When orthorhombic Fe$_{7}$Co (Pmmm) is calculated with OFR2, the mean density of states in a window of roughly ±0.2 eV centred on E$_{F}$ is 0.732 states/eV per atom, the spin polarization around the Fermi energy is 10.98 % and the largest local magnetic moment (spin contribution) is 2.653 Bohr magnetons.
When monoclinic ordered Sc$_{2}$Te$_{0.75}$Se$_{2.25}$ (C2) (+1.5% biaxial strain in the (010) plane) is calculated with HSE06, the mean atomic volume is 26.2 Å³/atom.
When orthorhombic Cd$_{6}$MgZnS$_{6}$Se$_{2}$ (Fmm2) (+1.2% biaxial strain in the (010) plane) is calculated with PET-MAD-S 1.6 (machine-learned potential), the mean atomic volume is 25.3 Å³/atom.
When Ir6GaAl5 (Cmmm) is calculated with GGA-PBEsol, the mean density of states in a window of roughly ±0.4 eV centred on E$_{F}$ is 0.369 states/eV per atom, the Hill-averaged shear modulus G$_{H}$ is 101.4 GPa, the Young's modulus (Voigt–Reuss–Hill average) is 267.7 GPa, the isotropic Poisson ratio (VRH) is 0.320, the polycrystalline longitudinal sound velocity is 5.228 km s⁻¹ and the transverse sound velocity v$_{t}$ of the polycrystalline aggregate is 2.692 km s⁻¹.
When Pt4Cd3Al (I4/mmm) (on the lattice of Pt4Zn3Al) is calculated with GGA-PBEsol, the bulk modulus K is 342 GPa.
When monoclinic ordered Ge$_{0.5}$Si$_{0.5}$O$_{2}$ (C2) is calculated with GGA-PBEsol (remark: doubtful), the mean nearest-neighbor separation is 1.650 angstrom.
When monoclinic C$_{20}$H$_{8}$S$_{2}$ (P2$_{1}$/c) (at 3 GPa) is calculated with r2SCAN+D3(BJ), the softest optical mode frequency at q = 0 (negative if unstable) is 34.58 cm-1.
When triclinic C$_{6}$H$_{11}$NO$_{5}$ (P1) (+1% uniaxial strain along [010]) is calculated with r2SCAN+D3(BJ), the calculated electronic band gap is 5.34 eV.